{"compound": "(2×1)-reconstructed silicon (100) surface with one fluorine atom bonded to each dimer atom", "system": "one impact of a neutral 5 eV F atom, incident at 0° to the surface normal, trajectory 1.31 Å and 0.63 Å from two Si atoms at depths of 2.5 Å and 3.9 Å below the top respectively, 0 K slab", "method": "RPBE on r2SCAN geometries", "remark": "not checked against measurements; one trajectory, not a mean", "lasting energy change (of the relaxed slab holding the F and whatever left it, at rest, over the untouched slab and the free projectile) [eV]": -1.83}
{"compound": "Al8SbAs7", "space_group": "F-43m", "system": "S on Sb's site, an ordered alloy", "method": "HSE06", "distance from the S atom to its nearest neighbour, Al (charge +1) [Å]": 2.46, "displacement of the S atom from the lattice site (charge +1) [Å]": 0.00}
{"compound": "isolated W atom on the clean (10-10) surface of wurtzite-phase ZnO", "method": "r2SCAN+rVV10", "remark": "this method missed its lab check on metal adatoms; a lower site may have been missed; the adatom is metastable, as it's lower once it enters or rearranges the surface; may depend on the cell and k-mesh", "adsorption energy from the free atom (negative if bound) [eV]": -3.218}
{"compound": "Si dangling bond with three N back-bonds where As replaces the Si, near the Si3N4/GaN interface on the polar faces", "system": "GaN(000-1)/a-Si3N4, N face, interface 2, distance 5.1 Å into a-Si3N4", "method": "HSE06", "remark": "one site in one model", "net spin moment (charge state 0) [μB]": 0.00, "length of the As atom's shortest bond, to N (charge state 0) [Å]": 1.808, "intrinsic atomic orbital (IAO) charge of the As atom (charge state 0) [e]": 0.99}
{"compound": "indium gallium oxide (amorphous, 1 In per 2 Ga)", "system": "defect-free", "method": "LAK on r2SCAN geometries", "remark": "such values missed their lab check, which had only other elements; a learned potential made the glass", "mean size of the quadrupole coupling C_Q of ¹¹⁵In (mean over 8 quenched samples) [MHz]": 218, "mean size of the quadrupole coupling C_Q of ¹¹⁵In (lowest of 8 quenched samples) [MHz]": 203, "mean size of the quadrupole coupling C_Q of ¹¹⁵In (highest of 8 quenched samples) [MHz]": 238, "scatter (1σ) of the mean size of the quadrupole coupling C_Q of ¹¹⁵In (over 8 quenched samples) [MHz]": 12}
{"compound": "monolayer boron phosphide on a polar monolayer of α-In2Se3-type Ga2Se3", "system": "2×2 on √3×√3 cells, rotated by 30°, the polar layer strained to fit, the polar layer's dipole away from boron phosphide, which lies on its sixfold side", "method": "HSE06 on r2SCAN+rVV10 geometries", "remark": "not checked against measurements", "valence band maximum relative to the vacuum above (at K in the supercell's folded zone) [eV]": -5.472, "share of the valence band maximum on layer 1 from the bottom [%]": 4, "share of the valence band maximum on layer 2 from the bottom [%]": 96, "conduction band minimum relative to the vacuum above (at M in the supercell's folded zone) [eV]": -4.441, "share of the conduction band minimum on layer 1 from the bottom [%]": 99, "share of the conduction band minimum on layer 2 from the bottom [%]": 1}
{"compound": "B in bcc W (at the Σ3 (110) twist GB)", "system": "interstitial, 1.17 solute atoms/nm²", "method": "r2SCAN", "shortest B-W distance [Å]": 2.08, "Bader charge of the B solute [e]": -1.29, "expansion normal to the boundary, relative to the clean one [Å]": 0.06}
{"compound": "wurtzite aluminium nitride", "system": "complex of C on the N site and an Al vacancy, spin magnetic moments of 1 and 0 μB in charge states +3 and +2, respectively", "method": "HISS", "remark": "it has rearranged away from the named sites; the same atoms are lower as another defect; an unsure charge correction; the carrier changes its orbital on the way; such barriers missed their lab check, and real ones can be far lower", "Marcus capture barrier (hole capture at charge +2) [eV]": 0.02}
{"compound": "the reaction cyclo[CCHCHCHCH]* → cyclo[CCCHCHCH]* + H* on Al/Cu-terminated η2-CuAl(001) (axes b < c < a)", "method": "r2SCAN+rVV10//rev-vdW-DF2", "remark": "the same calculation in rev-vdW-DF2 missed its lab check", "activation barrier from the adsorbed reactant [eV]": 1.67}
{"compound": "ordered Hf0.5Zr0.5O2", "space_group": "Pc, #7", "system": "complex of Al on the Zr site and La on the Hf site, polar orthorhombic phase, Hf and Zr in alternate (001) planes, charge -1, spin 1/2, about C1 symmetry, nucleus: Al with 5 O at 1.84 to 1.99 Å, part of the defect, 1.88 Å from the atom with the most spin", "method": "r2SCAN on HSE06 geometries", "remark": "this charge is never the stable one", "quadrupole coupling eQVzz/h of ²⁷Al [MHz]": 3.62, "net spin on the atom (in its Voronoi cell) [electrons]": -0.005}
{"compound": "subsurface interstitial B under the Si-terminated hexagonal MoSi2(10-11) surface", "system": "1.4 B atoms/nm², most stable site up to 2.15 Å deep", "method": "BEEF-vdW on rescaled rev-vdW-DF2 geometries", "remark": "the same calculation in rev-vdW-DF2 missed its lab check on pure metals", "absorption energy (B taken from gaseous BH3 minus 3/2 H2, negative if exothermic) [eV]": -0.30, "energy relative to B on the surface [eV]": 0.45}
{"compound": "IrF on Ir(100)", "method": "optB88-vdW//rev-vdW-DF2", "remark": "the same calculation in rev-vdW-DF2 missed its lab check", "formation energy (against Ir(s), HF(g) and H2(g)) [eV]": -0.30}
{"compound": "unsaturated Si bond on an Si atom bonded to one Ge, one O and one Si near the interface of HfO2/SiO2 on Si0.5Ge0.5(001) with the in-plane lattice constant of Si", "system": "0.4 Å into the Si0.5Ge0.5 from interface 4, the lower (001) face of Si0.5Ge0.5 against SiO2, total charge 0, reaction: Si-H + H′2 → Si-H′ + HH′", "method": "HISS", "remark": "one path at one site in one model; the products have a lower arrangement; the same calculation in HSE06 missed its lab check", "energy of the final state relative to the neutral passivated site alone and H2 in the gas [eV]": 0.49}
{"compound": "C", "space_group": "Fd-3m", "system": "W on C's site, charge +2, W relaxed off the site, no free-carrier scattering, 1e20 defects/cm³", "method": "r2SCAN + T-matrix and Boltzmann transport", "remark": "this method missed its lab check on dopants that give free carriers", "lattice thermal conductivity at 300 K (free paths limited by boundaries to 20 nm) [W/(m K)]": 56.0, "lattice thermal conductivity at 300 K (free paths limited by boundaries to 100 nm) [W/(m K)]": 129, "lattice thermal conductivity at 300 K (free paths limited by boundaries to 1000 nm) [W/(m K)]": 202}
{"compound": "(10-10) surface of β-Si3N4 bearing 4.5 NH2 and 4.5 NH per square nanometer", "system": "band of the antisymmetric N-H stretch of NH2 bonded to Si (one mode per cell) at the reacting site after the step N-H* + Hf(NMe2)4 → N-Hf(NMe2)3* + HNMe2, lateral cell size 1.3 nm²", "method": "PBEsol", "remark": "not checked against measurements; the product may have lower forms", "infrared intensity (per cell, field normal to the surface) [km/mol]": 0.5}
{"compound": "wurtzite gallium mononitride", "space_group": "P6_3mc, #186", "system": "complex of B on the Ga site and Ca on the Ga site, ground-state structure at each charge state q", "method": "r2SCAN", "remark": "not checked against measurements", "lowest principal value of the elastic dipole (positive if it expands the crystal) (charge -1, Fermi level at the valence band top) [eV]": -2.7, "middle principal value of the elastic dipole (positive if it expands the crystal) (charge -1, Fermi level at the valence band top) [eV]": -2.1, "highest principal value of the elastic dipole (positive if it expands the crystal) (charge -1, Fermi level at the valence band top) [eV]": 12.4}
{"compound": "monoclinic hafnium(IV) oxide", "space_group": "P2_1/c, #14", "system": "complex of C on the O site and W on the Hf site, charge +1, spin 1/2, on the O site with 4 Hf at a mean 2.20 Å, about C1 symmetry, nucleus: O with 3 Hf at 2.15 to 2.27 Å, 1 W at 2.20 Å, 1 C at 2.44 Å and 1 O at 2.44 Å, 2.44 Å from the atom with the most spin", "method": "HSE06", "remark": "this charge is never the stable one", "isotropic ¹⁷O hyperfine coupling a [MHz]": -44.0, "axial ¹⁷O hyperfine coupling b (A∥ = a + 2b) [MHz]": -15.7, "quadrupole coupling eQVzz/h of ¹⁷O [MHz]": -2.84, "field-gradient asymmetry η": 0.46, "net spin on the atom (in its Voronoi cell) [electrons]": 0.095, "net s spin on the atom (in its PAW sphere) [electrons]": 0.006}
{"compound": "O vacancy with added H near the amorphous HfO2/amorphous SiO2 interface", "system": "in the amorphous HfO2, 2.0 Å away from interface 1", "method": "r2SCAN", "remark": "one site in one model; a nearby site is lower; a lower state of another sort isn't counted; not checked against measurements", "binding energy (positive if bound) relative to a free H atom (charge +1 before and after) [eV]": 3.89}
{"compound": "Ag", "space_group": "Fm-3m", "system": "in shear on (110) along [001], other stresses relaxed", "method": "r2SCAN", "remark": "past the first instability in r2SCAN", "strain normal to the plane (at 17.5% shear strain) [%]": -1.9, "strain normal to the plane (at 21% shear strain) [%]": -2.9, "strain normal to the plane (at 23% shear strain) [%]": -3.6, "strain normal to the plane (at 24.5% shear strain) [%]": -4.2, "strain normal to the plane (at 26.2% shear strain) [%]": -5.0, "strain normal to the plane (at 28% shear strain) [%]": -5.9}
{"compound": "layer of SiO2 on top of Si3N4", "system": "N atom (bonded to 3 Si at 1.70 to 1.71 Å; 3.3 Å from the defect's centre; 5.6 Å into the amorphous Si3N4 from the other interface) at a Si dangling bond (backed by three N) (charge -1; 6.9 Å into the amorphous Si3N4 from the interface) in a stack", "method": "HSE06 ΔSCF", "remark": "atoms' shifts narrowly missed their lab check; one small model of the interface", "core-level N 1s binding-energy shift (relative to the same atom without the defect) [eV]": -0.64}
{"compound": "InGaZnO4 in the amorphous phase", "system": "Ga atom (bonded to 6 O; 3.90 Å from the defect) at an O vacancy with one H 2.6 Å away (charge -1; as H on metal; the missing O was bonded to 1 In, 1 Ga and 1 Zn; the metals nearest to the vacant site are In at 1.5 Å, Ga at 1.6 Å, Ga at 2.6 Å, Ga at 3.5 Å and Ga at 3.6 Å)", "method": "r2SCAN", "remark": "not checked against measurements; a learned potential made the glass; the structure isn't a minimum in HSE06; metals trap two of the electrons, and in HSE06 such forms are almost never as stable as charge +1; without the cell's charged background, about 0.2 eV higher per unit of positive charge; with the core hole its sign may differ", "initial-state Ga 1s binding-energy shift (relative to its element's mean in the defect-free film) [eV]": -0.28, "initial-state Ga 1s binding-energy shift (relative to the same atom without the defect) [eV]": -0.01}
{"compound": "Ge(111) capped by a monolayer of H, one on each topmost Ge", "system": "etch step Br2(g) → Br (on a further Ge and a further Ge) + Br (on a further H), with the surface's Ge-Ge and Ge-H parted, which frees HBr (the first reaction of Br2 near the Ge-Ge back bond of (*Ge)GeBr3; once the site has reacted with 2 HBr), lateral cell area of 1.25 nm²", "method": "r2SCAN+rVV10", "remark": "not checked against measurements", "adsorption energy before reaction (negative if bound) [eV]": -0.44, "reaction energy (from the separated reactants to the product) [eV]": 0.09}
{"compound": "Ag diffusion along the Σ11 [1-10] symmetric tilt boundary with a (113) boundary plane in fcc Cu", "method": "RPBE", "remark": "the same calculation in r2SCAN missed its lab check", "energy of the substitutional Ag above the most stable state of Ag there [eV]": 0.00, "energy of the pair of substitutional Ag and a vacancy on Cu sites above the most stable state of Ag there [eV]": 0.58}
{"compound": "otherwise clean (110)-oriented InP surface", "system": "reaction H* + H* → H2(g) (recombinative desorption) at two bonded surface atoms (In-H and P-H), 1.47 nm² slab cell", "method": "transition-state theory on ωB97M-V//r2SCAN+rVV10", "remark": "r2SCAN+rVV10 missed its lab check on barriers; a higher saddle may lie on the way", "log10 of the rate constant of crossing the barrier in s⁻¹ (400 °C)": -1.0, "log10 of the rate constant of crossing the barrier in s⁻¹ (550 °C)": 1.6, "log10 of the rate constant of crossing the barrier in s⁻¹ (700 °C)": 3.4}